DFT results

Compound; Symmetry; Method; Remark; Mixing energy relative to SnGe₄Se₃Te₂ and SnGe₄S₃Te₂ in the I4mm structure [meV per atom]
Sn2Ge8Se5STe4; Amm2; LDA; doubtful: it includes the strain energy of another functional's geometry; -3.667